First-principles data

YScO2Se [P21/m] / r2SCAN / bulk modulus B0 89 GPa
CaCuW2O8 [P-1] / r2SCAN / bulk modulus B0 83 GPa
Ag2TeSe2 [C2/m] / r²SCAN+rVV10 / bulk modulus B0 62 GPa
Be2SnGeP4 [I-4] / r2SCAN / bulk modulus B0 84 GPa
MnPt6Zn [P4/mmm] / r2SCAN / bulk modulus B0 231 GPa
GeV2S4 [C2/m] / r2SCAN / bulk modulus B0 61 GPa
Pd3Zn8 [C2/m] / r2SCAN / bulk modulus B0 133 GPa
Co6O5F7 [P1] / r²SCAN+U / bulk modulus B0 150 GPa
Sc5Pt4Cu [P4/mmm] / r2SCAN / bulk modulus B0 137 GPa
Bi3FeO7 [P21] / r²SCAN+U / bulk modulus B0 102 GPa
ordered Ba2.5Sr2.5In [C2/m] / r2SCAN / bulk modulus B0 13 GPa
La8Ge5Sb [I-4] / r2SCAN / bulk modulus B0 52 GPa